Simulation summary

r2SCAN+rVV10 run on TaZn2 in Fd-3m, (100) surface finished: work function Φ = 4.28 eV